[r²SCAN] Y3Mg3RhGa2 in P-62m: average Bader volume of Y = 17.9 Å^3, average Bader volume of Mg = 7.8 Å^3, average Bader volume of Rh = 44.7 Å^3, average Bader volume of Ga = 38.1 Å^3